DFT results

| Formula | Space group | Case | Method | Mean outward shift of the defect site's first shell of neighbours [Å] | Largest shift of a host atom [Å] |
|---|---|---|---|---|---|
| alpha-cristobalite SiO$_{2}$ | P4$_{1}$2$_{1}$2 | neutral O vacancy, supercell size: 24 atoms | DFT (PBEsol) | -0.291 | 0.837 |
| hexagonal hafnium zirconium niobium nitride Hf$_{3}$ZrNb$_{4}$N$_{8}$ | P-6m2 | neutral N vacancy (next to 3 Hf and 3 Nb), supercell size: 32 atoms | r2SCAN meta-GGA | 0.004 | 0.049 |